crystal, space group, case, method, remark, result, expt.
HfTaNbWC4, Cm, -, DFT-r2SCAN, -, Nb–neighbour distance averaged over the 6 closest atoms 2.242 Å; Ta–neighbour distance averaged over the 6 closest atoms 2.231 Å, -
MnCo4Ga5, P4/mmm, -, DFT-r2SCAN, doubtful, bulk modulus K 148 GPa, -
MgSc2In, Fm-3m, "Ca(Mg) defect, 1 in 8", DFT-r2SCAN, -, substitution energy 1.01 eV, -
VMo3, Fm-3m, "Ti(V) defect, 1 in 8", DFT-PBEsol, -, substitution energy -0.11 eV, -
HfCu2, I4/mmm, "(110) slab, 4.6 Å film", v2-sregTM, -, DOS near EF (about ±0.2 eV) 0.463 states/eV per atom, -
CdZnSe2, Pmn21, -, DFT-r2SCAN, -, lattice constant a 4.144 Å; cell length b 7.292 Å; c-axis lattice parameter 6.790 Å, -
TaMo3SSe7, P3m1, "neutral S(i) defect, 36-atom cell, from the pure elements", optB88-vdW, doubtful: it includes the strain energy of another functional's geometry, energy of formation 1.51 eV, -
MgMnAu2, Fm-3m, "(110) slab, 6.8 Å film", DFT-r2SCAN, -, surface energy γ 1.01 J m⁻², -
CsSnS3, P-1, -, DFT-HSE06, -, lattice constant a 6.793 Å; cell length b 7.917 Å; c-axis lattice parameter 7.621 Å; density 3.477 g cm⁻³; average nearest-neighbour interatomic distance 2.576 Å; shortest interatomic distance 2.088 Å, "density = 3.78 g/cm³ (triclinic, single crystal, X-ray density)"
SbP5, Cm, -, r2SCAN+D3(BJ), -, lattice constant a 13.08 Å; cell length b 3.500 Å; c-axis lattice parameter 5.657 Å, -
BiInSb2Se6, Cm, "2D sheet, 1 layer", r2SCAN+D4, -, cleavage energy Ecl 0.25 J m⁻², -
Sr3LaTa2Fe2O12, P1, -, DFT-PBEsol, -, maximum spin magnetic moment on a single atom 3.711 μB, -
Sn2GeSi, P-6m2, "neutral V(Sn) defect (next to 3 Ge and 1 Sn), 32-atom cell, from the pure elements", DFT-HSE06, doubtful: it includes the strain energy of another functional's geometry, energy of formation 2.99 eV, -
MgIn2As2, P63/mmc, "(0001) slab, 8.6 Å film", DFT-r2SCAN, -, DOS near EF (about ±0.2 eV) 0.710 states/eV per atom, -
In3Ga2AsSb4, Cm, "(010) surface, 8.9 Å film", DFT-HSE06, -, theoretical energy band gap 1.28 eV, -
Cu3AsSe4, Pmn21, "(110) surface, 10.1 Å film", DFT-PBEsol, -, theoretical energy band gap 0.00 eV, bulk Cu3AsSe4 (I-42m): band gap = 0.88 eV (298 K)
Pd7Te, Fm-3m, -, DFT-r2SCAN, -, DOS near EF (about ±0.4 eV) 1.212 states/eV per atom, -
La2Sc2In2O, I4/mmm, "Ge(In) defect, 1 in 10", DFT-HSE06, -, DOS near EF (about ±0.4 eV) 0.482 states/eV per atom, -
BaAg2, P6/mmm, "(11-20) slab, 9.6 Å film", HSE12, doubtful: it includes the strain energy of another functional's geometry, surface energy γ 0.59 J m⁻², -
SnGe4Si, I-4m2, "(100) surface, 6.1 Å film, hydrogen-capped", DFT-r2SCAN, -, conduction band minimum below the vacuum level 3.30 eV, -
Al2B4N5P, R3, "2D sheet, 1 layer", HSE06+D3, doubtful, conduction band minimum below the vacuum level 3.18 eV, -
Ta4NbW, P4/mmm, "(110) slab, 6.9 Å film", HISS+SOC, -, DOS near EF (about ±0.2 eV) 0.829 states/eV per atom, -
MgCuMn3O8, C2/m, "Sb substituting for Mn (site 1 of 2), 1 in 6", DFT-PBEsol, doubtful, substitution energy 1.20 eV, -
WMo2S5Te, -, "neutral S vacancy (site 5 of 5) in a sheet, 27-atom cell, from the pure elements", SevenNet-0 (machine-learned potential), -, energy of formation 2.56 eV, -
Ir2Al3, P-3m1, "neutral Al interstitial, 45-atom cell, Al-rich", optB88-vdW, doubtful: it includes the strain energy of another functional's geometry, energy of formation -0.73 eV, -
Sn4Ge4Se5Te3, Pm, -, r2SCAN+rVV10, -, electron effective mass 0.23 m_e, -
NaVF4, P21/c, "(001) slab, 3.7 Å film", DFT-r2SCAN, -, conduction band minimum below the vacuum level 2.96 eV, -
Hf3Se2, -, "neutral V(Se) defect in a sheet, 20-atom cell", DFT-r2SCAN, doubtful, electron work function 3.85 eV, -
BeSiP2, Pmn21, -, PBEsol0, -, theoretical energy band gap 1.59 eV, -
InGaAs2, Pmm2, -, DFT-r2SCAN, -, lattice constant a 4.157 Å; cell length b 12.56 Å; c-axis lattice parameter 5.866 Å, -
Pt4ZnAl3, I4/mmm, "(100) slab, 8.0 Å film", r2SCAN+SOC, doubtful: it includes the strain energy of another functional's geometry, surface energy γ 1.53 J m⁻², -
cubic magnesium peroxide, -, "Co(Mg) defect, 1 in 16", DFT-r2SCAN, doubtful: two programs disagree under PBEsol, substitution energy 3.55 eV, -